Computed values

Formula; Symmetry; Case; Functional; Remark; Result
amorphous La2Hf2O7; -; reaction Hf-O + NH3 → Hf-NH2 + H-O of one molecule with one Hf-O bond, at one 2.02 Å bond picked as typical, with the attacked Hf bonded to 6 O, and the leaving O to 2 Hf and 1 La at angles of 104° and 138° to the bond; r2SCAN on r2SCAN+rVV10 geometries; "the same calculation in r2SCAN+rVV10 missed its lab check on reaction energies; a learned potential made the glass; other bonds change too; the search is unsure in glasses with a metal; the attacked bond doesn't fully break"; ΔE_rxn (vs. free molecule + empty glass, negative = favourable) 2.11 eV
non-crystalline SiO₂ with free OH at an areal density of 1.4 nm⁻²; -; "etch step (*O)2SiF2 + Cl2(g) → (*O)SiClF2 + *OCl (Cl2 breaking the Si-O back bond; once the site has reacted with 1 HF), Si center, neighbors before reaction F (1.58 Å), F (1.58 Å), O (1.59 Å) and O (1.61 Å), scission of the 1.61 Å bond, 1.45 nm² cell"; RPBE//r2SCAN+rVV10; "not checked against measurements; one patch of a glass that a learned potential made; one site of one small amorphous model; other bonds change too; the surface is metastable, as it has a lower form"; energy change on forming the product from the separated reactants 1.00 eV
amorphous ternary oxide containing gallium and zinc in a mole ratio of 1 to 5; -; "O atom (of a hydroxyl; neighbours Zn at 1.97 Å (which has 4 O), Zn at 2.04 Å (4 O), Zn at 2.12 Å (5 O); H at 0.987 Å; 0.99 Å from the defect) at interstitial H (charge +1; as a hydroxyl; nearest metals Zn at 2.4 Å, Zn at 2.4 Å, Zn at 2.5 Å, Zn at 2.5 Å and Zn at 2.7 Å), convolved with a 1 eV broadening function, energies calibrated on the observed peak of ZnO"; r2SCAN with a full core hole; "such values missed their lab check; a learned potential made the glass"; "onset energy of the oxygen K-edge NEXAFS spectrum at the 0.25 Mb level 533.78 eV; O K-edge absorption centroid position in the 528–548 eV window 539.45 eV; photon energy hν of the single maximum in the O K-edge photoabsorption cross-section 538.1 eV"
Si on the Hf sublattice at the (-111) twin boundary of monoclinic HfO₂; -; charge state 0, single solute atom in a 1.32 nm² boundary cell; HSE06; not checked against measurements; free-surface minus interface segregation energy per solute atom (Rice-Wang, negative = embrittling), with the most stable site on either fracture surface 0.08 eV
HfSiO₄; I4₁/amd; P substituting for Si paired with B substituting for Si, charge 0, Cs symmetry, atom: the defect's P, with 4 O as neighbours; r2SCAN; -; "on-site force constant along the stiffest axis (all other atoms fixed) 74.9 eV/Å²; self-force constant along the middle principal axis with the rest of the lattice frozen 56.9 eV/Å²; minimum principal value of the onsite force-constant tensor Φii (all other atoms clamped) 56.7 eV/Å²"
distorted cubic TaN(100) without adsorbates; -; S atom (bonded to 2 H, and to Ta of the surface) of intact adsorbed H2S, 0.65 nm⁻² coverage; r2SCAN+rVV10; "the thin slab distorts; the surface is metastable, as it has a lower form; at best metastable, as a reacted form is lower"; "bond length d(S-H) 1.35 Å; adsorbate–surface S–Ta bond length 2.63 Å; z coordinate relative to the highest non-hydrogen atom of the slab without adsorbate 2.0 Å"
the reaction Al(C2H5)2F* → Al(C2H5)F* + C2H5* on Al-terminated NiAl(100); -; -; r2SCAN+rVV10//rev-vdW-DF2; "the same calculation in rev-vdW-DF2 missed its lab check; no saddle, as the path falls straight to the products"; "top of the proposed energy profile, referenced to the adsorbed reactant 0.03 eV; maximum energy along the proposed reaction path, relative to the gas-phase reactant -2.40 eV"
aqueous cleavage of the Si-Si bond of SiF₃-SiH₂CH₃ (a cluster model of carbon-doped silicon) by OH⁻; -; microsolvated by 3 extra waters, 1 mol/L etchant, associative route; ωB97M-V/SMD//B3LYP-D4; this method missed its lab check; "free energy of TS1 with respect to the isolated reactants at 25 °C (Si–O formation with 2 H transfers) 36.3 kJ mol⁻¹; free energy of intermediate 1 (adduct) at 25 °C with respect to the separated reactants -63.2 kJ mol⁻¹; Gibbs energy change from the separated reactants to transition state 2 (Si–Si bond scission) at 25 °C 33.1 kJ mol⁻¹; relative Gibbs energy ΔG of INT2 (bond cleaved, incoming group bound to the central atom, 25 °C, separated reactants as zero) 21.0 kJ mol⁻¹; ΔG(TS3, 2 H transfers) vs. separated reactants at 25 °C 27.3 kJ mol⁻¹; Gibbs free energy of the product complex relative to the separated reactants at 25 °C -178.3 kJ mol⁻¹"